Task: estimate the MACE-MPA-0 (machine-learned potential) result for MgZn5O6 (R3) (+2% biaxial strain in the (0001) plane, other dimensions held).
Answer: elastic strain energy 8.637 meV atom⁻¹ and average in-plane stress (tensile positive) 5.289 GPa

Q: What does DFT-PBEsol give for Sc3In2N5 (R-3m) ((0001)-plane biaxial strain: -1.6%)?
A: The elastic strain energy is 9.058 meV atom⁻¹ and the average in-plane stress (tensile positive) is -7.674 GPa.

Task: estimate the PET-OMat-S (machine-learned potential) result for germanium nitride (Ge3N4) (P31c) ((0001)-plane biaxial strain: +1%).
Answer: elastic strain energy 2.670 meV atom⁻¹ and average in-plane stress (tensile positive) 3.269 GPa

Task: estimate the DFT-PBE result for Al4Sb3As (Amm2) (+1.6% biaxial strain parallel to (001), zero out-of-plane strain).
Answer: elastic strain energy 5.153 meV atom⁻¹ and average in-plane stress (tensile positive) 1.786 GPa

Q: What does EAM (force field) give for TiMo (Cmmm) (applied [100]–[010] shear of +1.2%) (remark: doubtful: it relaxed to a cell whose proportions differ from the given one's by over 8%)?
A: The elastic strain energy is 0.692 meV atom⁻¹ and the σ_shear is 1.119 GPa.

Q: What does DFT-PBEsol give for rock-salt strontium sulfide (Fm-3m) ((110)-plane biaxial strain: +3.6%)?
A: The elastic strain energy is 20.40 meV atom⁻¹ and the average in-plane stress (tensile positive) is 3.453 GPa.

Task: estimate the BLYP result for a 2D slab of InGaSe2 (biaxially strained in plane by +1%).
Answer: elastic strain energy 1.399 meV atom⁻¹ and mean normal membrane stress (tension positive) 0.610 N/m

Task: estimate the CHGNet 0.3.0 (machine-learned potential) result for HfNbO4 (R-3m) (+3.6% axial strain along [0001] at fixed cross-section).
Answer: elastic strain energy 11.39 meV atom⁻¹ and tension-positive uniaxial stress 9.430 GPa